First-principles data

1. (100)-oriented Ba2BiAlS5 surface (Pnma), S-terminated, with Bi beneath: r²SCAN+rVV10 offset of occupied surface levels above the VB edge 0.33 eV, average surface stress (f_xx + f_yy)/2 (positive in tension) 0.3 N/m